The reaction Si-N-H* + Ti(NMe2)4 → Si-N-Ti(NMe2)3* + HNMe2 (next cycle's ligand exchange; following N-H* + SiCl4 → N-SiCl3* + HCl and then N-SiCl3* + NH3 → N-SiCl2(NH2)* + HCl and then N-SiCl2(NH2)* + NH3 → N-SiCl(NH2)2* + HCl and then N-SiCl(NH2)2* + NH3 → N-Si(NH2)3* + HCl; the grafted Si is bonded to one NH of the surface) on β-Si3N4(0001) with NH2 at 6.0 × 10¹⁴ cm⁻² and NH at 6.0 × 10¹⁴ cm⁻² (simulation cell of area 1.50 nm²) was studied in r2SCAN+rVV10, where its new Ti-N bond length in the product equals 1.94 Å.